DFT results

formula  symmetry  case  method  remark  result
initially unpassivated InP(110) with chlorine adsorbed to an areal density of 2.7 atoms/nm²  -  1.47 nm² cell  RPBE//r²SCAN+rVV10  a rebuilt layer, which a real surface needn't reach; r2SCAN+rVV10 missed its lab check on level shifts  ΔE<sub>vac</sub> vs. the unmodified surface (referenced to the potential deep in the slab) 0.73 eV
TiN(111), with a full layer of O in the places of the next N, and H on one O in three  -  reaction O-[C5H13O2Si]* + HfCl4 → O-HfCl3* + [C5H13O2Si]Cl at a full inhibitor layer of trimethoxy(propyl)silane (bound by Si(nPr)(OMe)3 + H* → SiC5H13O2* + CH4O; 1.8 per nm²), 1.62 nm² cell, gas at 10 Pa  transition-state theory on rev-vdW-DF2//r²SCAN+rVV10  not checked against measurements; from a constrained structure, not a true saddle; the final products' energy is unknown; with estimated vibrations  log10 of the net rate per site in s⁻¹ at 150 °C, ignoring competing reactions -44.5; log10 of the net rate per site in s⁻¹ at 250 °C, ignoring competing reactions -36.3; log10 of the net rate per site in s⁻¹ at 350 °C, ignoring competing reactions -30.8
(-111) face of bare monoclinic HfO<sub>2</sub>  -  ordered monolayer of the sulfonic acid C10H5F17O3S (R-SO3H → RSO3* + H*, R = 1H,1H,2H,2H-perfluorodecyl, H* on a surface anion)  r²SCAN+rVV10 on rev-vdW-DF2 geometries  not checked against measurements; a small difference, which magnifies errors  reaction energy per additional molecule as coverage goes from 2.29 to 3.44 nm⁻² (negative if favourable) -3.3 eV
gaseous ReO2Cl2⁻  -  anion of: dichlorodioxorhenium  ωB97M-V//ωB97X-D3(BJ)  -  multiplicity of the most stable spin state 1
Cu/Cu(111), single adatom at a B-type step with alternating Cu and Ag edge atoms  -  -  transition-state theory on r²SCAN+rVV10  this method missed its lab check on barriers; the adatom is metastable, as it's lower once it enters or rearranges the surface; the added element's arrangement is assumed; the prefactor is assumed, and may be tenfold off  rate constant k(25 °C) per path for descent of the step by the exchange mechanism 3.2e+10 s⁻¹; rate constant k(100 °C) per path for descent of the step by the exchange mechanism 7.3e+10 s⁻¹
hexagonal YRhSn  P-62m  r2SCAN structure  PBEsol + Boltzmann transport with a constant mean free path  not checked against measurements  three-axis-averaged transverse orbital Δρ/ρ(0) at Bℓ = 100 T nm (ℓ the mean free path) 1.3 %; three-axis-averaged transverse orbital Δρ/ρ(0) at Bℓ = 1000 T nm (ℓ the mean free path) 32 %; orbital Δρ<sub>∥</sub>/ρ<sub>0</sub> averaged over three axes at Bℓ = 100 T·nm 0.56 %; orbital Δρ<sub>∥</sub>/ρ<sub>0</sub> averaged over three axes at Bℓ = 1000 T·nm 11 %
Si–N bond cleavage in the silicon nitride cluster model SiF<sub>3</sub>-N(SiH<sub>3</sub>)<sub>2</sub> by HF with H<sub>3</sub>PO<sub>4</sub> in aqueous solution  -  3 further explicit waters, etchant at 1 mol/L, its parts already together, associative path  LC-ωPBE-D3(BJ)/SMD//B3LYP-D4  this method missed its lab check  ΔG of the reactant complex vs. separated reactants (25 °C) 30.7 kJ/mol; activation free energy ΔG‡ from the isolated reactants to TS1 at 25 °C (H transfer with formation of the Si-F bond) 33.5 kJ/mol; relative Gibbs energy of intermediate 1 (adduct, 25 °C, separated reactants = 0) 7.7 kJ/mol; ΔG‡ of TS2 (2 H transfers) measured from the separated reactants at 25 °C 25.3 kJ/mol; free energy of intermediate 2 (an adduct) with respect to the isolated reactants at 25 °C 4.6 kJ/mol; G(TS3, Si-O forming) − G(separated reactants) at 25 °C 15.7 kJ/mol
the aqueous cleavage of the Si-O bond of Si(NH2)3-OSiH3 (a cluster model of silicon oxynitride) by H3PO4  -  3 further explicit waters, etchant at 1 mol/L, associative path  r²SCAN-D4/SMD//B3LYP-D4  this method missed its lab check; in ωB97M-V/SMD it lies below a neighboring minimum, so is no barrier from that side  ΔG‡ of TS2 (2 H transfers) measured from the separated reactants at 25 °C -3.3 kJ/mol
isolated neutral P–Pb atom pair  -  lowest electronic state found, head-on collision, by centre-of-mass energy  scalar-relativistic MP2  not checked against measurements; lacks spin-orbit coupling, which matters here  classical turning point at 1 eV 1.847 Å; classical turning point at 3 eV 1.763 Å; classical turning point at 10 eV 1.594 Å; classical turning point at 30 eV 1.370 Å; classical turning point at 100 eV 1.088 Å
Rh adatom on free-standing 1H-phase MoS<sub>2</sub> monolayer under 2% biaxial tension with a top-face and a bottom-face S vacancy placed as close as possible  -  -  rev-vdW-DF2 on r²SCAN+rVV10 geometries  the same calculation in r2SCAN+rVV10 missed its lab check  E<sub>ads</sub> at the most favorable site, referenced to the isolated atom, positive for binding 5.09 eV; transition-state energy for penetration relative to the free atom -3.65 eV; most favorable site energy, adatom on the perfect sheet as reference -1.70 eV; energy of the penetration transition state referenced to the adatom on the pristine sheet -0.26 eV
polar dissociation of an isolated BCl<sub>3</sub>(OH<sub>2</sub>) molecule to BCl<sub>3</sub>⁻ and H<sub>2</sub>O⁺ by electron impact  -  -  r²SCAN-D4//ωB97X-D3(BJ)  not checked against measurements  thermodynamic energy threshold E<sub>thr</sub> at 0 K 11.91 eV
α-Al<sub>2</sub>O<sub>3</sub>(0001) (hydroxylated, bridging OH: 15.3 nm⁻²)  -  band of the O-C stretch of CH3 bonded to O (mixed with the rock of CH3 bonded to O; the higher in wavenumber of 2 such; one mode per cell) at the reacting site after the step O-H* + Hf(OMe)4 → O-Hf(OMe)3* + MeOH, 1.4 nm² cell  rev-vdW-DF2  the product may have lower forms  average interatomic distance in the bonds that stretch 1.396 Å
underdense amorphous InGaZnO<sub>4</sub> of density 4.75 g/cm³  -  O atom (bonded to 1 Ga and 2 Zn; 2.92 Å from the defect) at interstitial H (charge +1; as a hydroxyl; nearest metals Zn at 2.4 Å, Ga at 2.5 Å, Zn at 2.7 Å, Zn at 3.3 Å and Zn at 3.3 Å)  r²SCAN  such values missed their lab check; a learned potential made the glass; includes a lasting rearrangement of the glass  ¹⁷O quadrupole coupling constant (C_Q) 5.79 MHz; electric field gradient asymmetry parameter 0.53
intralayer S interstitial in freestanding monolayer 2H-MoS<sub>2</sub> under 2% biaxial compressive strain  -  -  dielectric-dependent range-separated hybrid r²SCAN  the same atoms are lower as another defect; such values missed their lab check  (2+/+) level relative to the valence band maximum -0.20 eV; (2+/+) level's depth below the conduction band minimum 3.21 eV; position of the +2/+1 defect transition level relative to E<sub>vac</sub> -6.77 eV; (+/0) level relative to the valence band maximum 1.22 eV; (+/0) level's depth below the conduction band minimum 1.79 eV; position of the +1/0 defect transition level relative to E<sub>vac</sub> -5.35 eV
gas-phase dissociative ionization e⁻ + Mo(EtCp)(CO)(NO) → Mo(EtCp)(NO)⁺ + CO + 2 e⁻  -  -  ωB97M-V//ωB97X-D3(BJ)  not checked against measurements; the double hybrid and the other functionals disagree; spin-contaminated  thermodynamic energy threshold E<sub>thr</sub> at 0 K 8.11 eV
dried amorphous SiO<sub>2</sub> surface with strained, exposed Si and a free OH density of 1.4 nm⁻²  -  C atom (bonded to 3 C and Ru; one of 3 alike) of intact adsorbed (2,4-dimethylpentadienyl)(ethylcyclopentadienyl)ruthenium, coverage 0.69 per nm²  HSE06 ΔSCF on r²SCAN+rVV10 geometries  not checked against measurements; one small patch, and a learned potential made the glass; the surface is metastable, as it has a lower form  core-level C 1s binding-energy shift (relative to C bonded to 3 C and Ru in gaseous Ru(EtCp)(dmpd), 1.42, 1.43, 1.50 and 2.23 Å from its heavy neighbours) 1.86 eV
gas-phase reaction Al(C2H5)2Cp → AlH(C2H5)Cp + C2H4  -  -  PBE0-D3(BJ)  -  absolute value of the TS imaginary frequency 599 cm^-1; d<sub>TS</sub>(C-H), breaking bond 1.752 Å; d<sub>TS</sub>(Al-C), breaking bond 2.18 Å; forming Al-H bond distance at the TS 1.675 Å
2H-tungsten(IV) selenide  P6<sub>3</sub>/mmc  Zn-on-W substitution (Zn<sub>W</sub>)  r²SCAN+rVV10  the spin is unsure  no. of unpaired e⁻ (charge +1) 1; local magnetic moment on the Zn atom in charge state +1, within its PAW sphere 0.01 Bohr magnetons
perovskite cell of 4 SrTiO<sub>3</sub> units with 3 of its strontium atoms replaced by barium  -  lowest arrangement found, (110) film at -2% biaxial strain, space group Pmm2  GGA-PBEsol  not checked against measurements; for one orientation of the dopants  lowest zone-centre optical mode frequency (20-atom cell, LO–TO splitting neglected) 100 cm^-1; highest optical phonon frequency at q = 0 (20-atom cell, no non-analytical correction) 805 cm^-1
beta-trisilicon tetranitride  -  Mn-on-Si substitution (Mn<sub>Si</sub>), charge -1, spin 2, about Cs symmetry, nucleus: Si with 4 N at 1.70 to 1.74 Å, 2.99 Å from the atom with the most spin  r²SCAN on HSE06 geometries  the isotropic part lacks core polarization  isotropic hyperfine interaction with the ²⁹Si nucleus -5.84 MHz; anisotropic HF interaction constant b for ²⁹Si (defined by A∥ = a + 2b) -0.78 MHz
HCl adsorbed on bare bixbyite Y2O3(111)  -  coverage 0.52 per nm², reacted: split into Cl (on Y) and H (on O), 1 Cl-H bond opened  HSE06-D3//r²SCAN+rVV10  not checked against measurements; other products may be lower  ΔE<sub>ads</sub>, reactive, from the gas phase (exothermic < 0) -3.57 eV
dissociative electron attachment to gas-phase CFBrI<sub>2</sub> yielding CBrI<sub>2</sub>⁻ + F  -  -  ωB97M-V//ωB97X-D3(BJ)  not checked against measurements  thermodynamic energy threshold E<sub>thr</sub> at 0 K 2.01 eV
diamond cubic Si  Fd-3m  interstitial Fe, net spin 3 μB at charge +1 and 2 μB at charge 0  HISS  this level is far from its measurements; such barriers missed their lab check, and real ones can be far lower  classical activation energy for electron capture at charge +1, from the CC diagram 0.05 eV; electron capture barrier from Marcus theory (initial charge state +1) 0.05 eV; non-radiative hole-capture barrier by Marcus theory, starting from charge state 0 2.24 eV
gaseous GaH2(OtBu)  -  name: (tert-butoxo)dihydridogallium  B2GP-PLYP-D3(BJ)//ωB97X-D3(BJ)  not checked against measurements  first vertical ionization energy 9.92 eV; adiabatic ionization potential 9.07 eV; adiabatic EA 0.17 eV; first VDE of the corresponding monoanion 1.08 eV
gallium mononitride  -  Al<sub>i</sub> migration, path: the lowest for long-range travel within one plane, charge +1  HSE  a rival form or path lies close; not checked against measurements  activation volume for migration (positive when the barrier increases with pressure) 0.5 Å³; strain derivative of the migration barrier for biaxial strain in the (001) plane (tensile positive) -74 meV/%; minimum strain derivative of the migration barrier over orientations, uniaxial stress along [100] (tensile strain positive) -82 meV/%; max. dE_m/dε over orientations (uniaxial stress ∥ [100], tensile ε > 0) 30 meV/%
H interstitial near the Al<sub>2</sub>O<sub>3</sub>/4H-SiC(0001) interface  -  4.8 Å into the 4H-SiC from interface 2, the C face, (000-1), of 4H-SiC against Al2O3, bonded to 1 C + 1 Si at charge +1, bonded to 3 Si at charge -1, Fermi level at the VBM of 4H-SiC, against H2 molecules  r²SCAN  one site in one model; not checked against measurements  E^f (q = +1) 1.02 eV; E^f (q = 0) 2.93 eV; E^f (q = -1) 3.73 eV
bare W(110) vs. amorphous Si<sub>3</sub>N<sub>4</sub>, NH<sub>2</sub> and NH densities 4.3 and 4.3 nm⁻²  -  initial uptake of MoCl5 after the inhibitor diethyl disulfide (100 Pa; a full layer wherever it stays), precursor at 10 Pa  transition-state theory on r²SCAN+rVV10 (no better than guessing on published processes)  this method missed its lab check on sticking probabilities; first steps on ideal surfaces, not a film's selectivity; one patch of a glass that a learned potential made; the slab has a lower form; this approach missed its lab check on selectivity; uptake on Si3N4 may be too high; uptake on W(110) is rough  log10 of the ratio of the uptake rate on W(110) to that on Si<sub>3</sub>N<sub>4</sub> at 250 °C 0.0; log10 of the ratio of the uptake rate on W(110) to that on Si<sub>3</sub>N<sub>4</sub> at 400 °C 0.1; log10 of the ratio of the uptake rate on W(110) to that on Si<sub>3</sub>N<sub>4</sub> at 550 °C 0.5
Ni3Ga  Pm-3m  slip by 1/2[110] on (001), between atomic planes 1.77 Å apart  RPBE on r²SCAN geometries  not checked against measurements  unstable stacking energy, atoms relaxed only perpendicular to the fault plane 917 mJ/m²; GSFE at full slip (normal relaxation only) -26.3 mJ/m²
tetragonal niobium monoarsenide  I4<sub>1</sub>md  freestanding NW (wire axis ∥ [110], D = 0.8 nm), 14 atoms per repeat, as Nb7As7  r²SCAN  partly reconstructed from the ideal cut  average bond length change upon relaxation from the ideal cut 3.3 %; greatest width of the nanowire between atomic centres 7.3 Å
aqueous oxidation of the Si-H bond of Si(SiH3)(PH2)(OH)-H (a cluster model of silicon with phosphorus) by peracetic acid  -  3 further explicit waters, etchant at 1 mol/L, an alternative to the lowest path found, one-step oxidation  ωB97M-V/SMD//B3LYP-D4  this method missed its lab check; probably too high, as this functional overestimates saddles with a long O-O bond  Gibbs free energy of activation ΔG‡ at 25 °C for the greatest climb from the reactants or any previously reached minimum 129.5 kJ/mol
cubic aluminium  Fm-3m  Cu solute substituting for Al at the edge dislocation with Burgers vector 1/2⟨110⟩, Burgers vector 1/2⟨110⟩, line along ⟨112⟩, glide plane (111), one defect per 9.8 Å of line  GGA-PBEsol  -  d<sub>NN</sub>(Cu) in the bulk 2.79 Å; Lowdin charge of Cu, bulk 0.82 e
zinc-blende SiGe  F-43m  B on Ge's site next to a vacancy of Si, an ordered alloy, charge 0, spin 1/2, about Cs symmetry, nucleus: Ge with 3 Si at 2.39 to 2.40 Å, with the most spin  r²SCAN on HSE06 geometries  -  Voronoi spin population of the atom 0.418 electrons